{"compound": "pristine bixbyite-type In2O3(111)", "system": "Ta atom (in Cl4Ta; bonded to 4 Cl, and to 2 O of the surface) of reacted TaCl5 (split into Cl4Ta (on In and O) and Cl (on In)), θ = 0.56 nm⁻²", "method": "PBEsol ΔSCF on r2SCAN+rVV10 geometries", "remark": "its lab check passed, but had no case like this; its calibration, in a metal, may not carry over; other products may be lower; less sure for a transition metal in a compound", "Ta 4f7/2 binding energy (referenced to the vacuum level of the adsorbate-free surface, calibrated to one measured line) [eV]": 30.88}
{"compound": "bare Ta(110)", "system": "surface Ta atom (bonded to 10 Ta, and to In of the adsorbate; level with the adsorbate-free surface's top heavy atom; one of 3 alike) beside reacted InMe3 (split into CH3In (on Ta) and 2 × CH3 (on Ta)), coverage 0.81 per nm²", "method": "r2SCAN ΔSCF on r2SCAN+rVV10 geometries", "remark": "its lab check passed, but had no case like this; other products may be lower", "Ta 4f7/2 binding energy (referenced to the Fermi level, calibrated to one measured line) [eV]": 21.86, "binding energy offset of the tantalum 4f7/2 photoemission peak from the substrate's own peak [eV]": 0.29, "initial-state Ta 4f7/2 chemical shift referenced to the substrate signal [eV]": 0.38, "final-state relaxation term in BE(Ta 4f7/2) − BE(substrate Ta 4f7/2) [eV]": -0.09}